Computed values

Sn2GeTe6 [P-3m1] | rev-vdW-DF2 | energy of formation: -0.08 eV per atom
C6H4F8N2O6 [P-1], +1.6% biaxial strain in (100), no Poisson relaxation | rVV10 (remark: doubtful) | hole mass (harmonic mean over directions): 7.641 m_e
Al4N3P [Amm2] | vdW-DF2 | lowest optical phonon at the zone centre (negative if imaginary): 166.2 cm⁻¹
Rb2CuRhF6 [Fm-3m] | HSE06 hybrid DFT | volume: 15.1 Å³ per atom
Na3VTe4 [R3m], at 4.5 GPa | HSE06 hybrid DFT | volume: 26.3 Å³ per atom
C12H4Cl4S4 [P2_1/c], under 3 GPa | HSE06+D3(BJ) | calculated band gap: 3.18 eV
BaAuSeF [P4/nmm] | DFT-LDA | bulk modulus: 81 GPa
Pt3S2Se2Te2 [P3m1] | r²SCAN+rVV10 | energy of formation: -0.40 eV per atom
Pb3SnMgTe5 [R3m], under uniaxial strain of -2% in the [11-20] direction | vdW-DF2 | hole mass (harmonic mean over directions): 0.146 m_e
C8H10P2 [P21/c], at 1 GPa | r²SCAN+D3(BJ) | lattice constant a: 6.304 Å | lattice constant b: 7.381 Å | lattice constant c: 9.240 Å | density: 1.405 g/cm³ | mean distance to the nearest neighbour: 1.175 Å | shortest distance from H to its first shell of neighbours: 1.091 Å
In9GaPb2 [P4/mmm] | r2SCAN meta-GGA | lattice constant a: 5.081 Å | lattice constant c: 12.47 Å | density: 7.828 g/cm³ | mean distance to the nearest neighbour: 3.247 Å | shortest distance from Ga to its first shell of neighbours: 3.180 Å | longest distance from Ga to its first shell of neighbours: 3.593 Å
Pd2MnGa [Fm-3m], lattice parameters set to Co2MnGa values | WC | calculated band gap: 0.00 eV